Formula	Space group	Theory	Calculated E_gap [eV]	lab value
Y2PtTe2	P-3m1	HSE06 hybrid DFT	0.09	-
Zr2ON2	C2/m, No. 12	G0W0 with spin-orbit coupling	2.90	-
BaLaW2ON5	Cm, No. 8	r2SCAN meta-GGA	0.98	-
α-lithium aluminium oxide	R-3m, No. 166	DFT (PBEsol)	6.37	-
Lu3TaV7SiO24	P1, No. 1	HSE06 hybrid DFT	2.52	-
GaB4As5	I-4, No. 82	HSE06 with spin-orbit coupling	1.69	-
Ba2NiNbO6	Fm-3m, No. 225	r2SCAN+U	0.00	-
Ba2CeOsO6	Fm-3m, No. 225	HSE06 hybrid DFT	1.14	-
diindium trisulfide	Cmc2_1, No. 36	HSE06 hybrid DFT	2.22	In2S3 (β, I41/amd): band gap = 2.0 eV (direct)
CaSi2S5	Cmce, No. 64	HSE06 hybrid DFT	3.96	-
La12BiNb3O28	P1	HSE06 hybrid DFT	3.22	-
RbBa23Co7O36(NO4)	Pm, No. 6	r2SCAN+U	0.96	-